Zn5SeTe4 (11-20) surface (R3m), d_slab = 8.5 Å
functional: PBEsol
electron affinity: 3.52 eV

indium antimonide, (110) film, roughly 9 Å in thickness, outermost Sb sites occupied by As
functional: LDA
mean distance to the nearest neighbour: 2.677 Å
height between the outermost atoms: 6.958 Å
distance from a replaced site to the nearest atom of the rest of the film: 2.626 Å

ZrGa2-type Al2Ti (100) surface, d_slab = 7.8 Å
functional: PBEsol
work function: 4.28 eV

SrCaPBr (P4/mmm), (110) surface, 6.1 Å film
functional: SevenNet-0 (machine-learned potential)
surface energy: 0.30 J/m²